DFT results

PdNiF6 (R-3), (10-10) surface, 7.1 Å film by DFT-r2SCAN -> net moment 0.16 μB/atom
CoPd (#187) by TASK -> net moment 1.15 μB/atom; vs expt.: CoPd (phase not stated): saturation moment per atom 1.16 μB
Ta2Fe3Co (#194), (10-10)-oriented surface, 4.1 Å film by DFT-PBEsol -> net moment 1.04 μB/atom
Ti6Ga2C (#225), (111)-oriented surface, 18.7 Å film by DFT-PBEsol -> net moment 0.24 μB/atom
YMnFeSi2 (#119), (100)-oriented surface, 7.7 Å film by DFT-r2SCAN -> net moment 0.94 μB/atom
inverse Heusler Fe2CoGe, (110)-oriented surface, 6.0 Å film by DFT-r2SCAN -> net moment 1.73 μB/atom
CaCo2Sb2 (#139) by DFT-r2SCAN -> net moment 0.36 μB/atom
Y4PdCu2Zn, thin (11-20)-oriented layer, about 7 Å thick ({110} on the underlying cubic axes), with Li for the outermost Cu by DFT-PBEsol (remark: doubtful) -> net moment 0.10 μB/atom
Fe4PdNi5 (#47), (110)-oriented surface, 6.1 Å film by DFT (LDA) -> net moment 1.48 μB/atom
FeSn, thin (10-11)-oriented layer, about 8 Å thick by DFT-HSE06 -> net moment 1.35 μB/atom
DyCuOSe (#129) by HSE12s (remark: not the ground state) -> net moment 1.25 μB/atom
FePd2Cu, thin (100)-oriented layer, about 8 Å thick ({110} on the underlying tetragonal axes), with Zn for the outermost Cu by HISS (remark: doubtful: the cells may be in different spin or electronic states, so their differences needn't come from the stated change) -> net moment 0.97 μB/atom
Mn2Rh3Ge (#65), (010)-oriented surface, 12.8 Å film by DFT-r2SCAN -> net moment 1.56 μB/atom
FePt4Pd4 (I4/mmm), (100) surface, 8.2 Å film by MS1 -> net moment 0.68 μB/atom
Cs2RbFeF6 (Fm-3m) by r2SCAN+rVV10 -> net moment 0.50 μB/atom
Ir2Co3Ag (#156), (11-20)-oriented surface, 4.0 Å film by DFT-HSE06 -> net moment 1.23 μB/atom
BaTiNiAs2 (#119), (100)-oriented surface, 8.0 Å film by DFT-HSE06 -> net moment 0.10 μB/atom
CoAg2Cu3 (#164) by DFT-r2SCAN -> net moment 0.32 μB/atom
GdPtSi (#109) by HISS -> net moment 2.44 μB/atom
RhPt2CuNi4 (#139) by DFT-HSE06 -> net moment 0.67 μB/atom
TiCoNiCu (#99), (110)-oriented surface, 8.4 Å film by mBEEF -> net moment 0.18 μB/atom
Ti5CrN6 (#12), (010)-oriented surface, 13.3 Å film by DFT-HSE06 (remark: not the ground state) -> net moment 0.16 μB/atom
BaNbRhO6 (#149), (11-20)-oriented surface, 7.9 Å film by HISS -> net moment 0.07 μB/atom
scheelite-type PrAsO4 by DFT-r2SCAN -> net moment 0.33 μB/atom
Fe3Ga, thin (10-10)-oriented layer, about 13 Å thick by DFT-r2SCAN -> net moment 1.92 μB/atom
MnFeZnAl (#47) by DFT (LDA) -> net moment 1.13 μB/atom
Pt2Ni (#139), (100)-oriented surface, 8.1 Å film by optB86b-vdW -> net moment 0.41 μB/atom
MnFeAl2, (110) film, about 8 Å thick, with Cr for the outermost Fe by DFT-PBEsol -> net moment 0.50 μB/atom
MnC2O6 (#148), nanosheet, 4 layers by MS-B86bl -> net moment 0.33 μB/atom
CuCo6Pd (#38) by DFT-PBEsol -> net moment 1.32 μB/atom
Mn5Si (#189), (10-10)-oriented surface, 3.7 Å film by DFT-PBEsol (remark: doubtful) -> net moment 0.07 μB/atom
Ni3Cu (#166), (11-20)-oriented surface, 4.9 Å film by DFT-r2SCAN -> net moment 0.55 μB/atom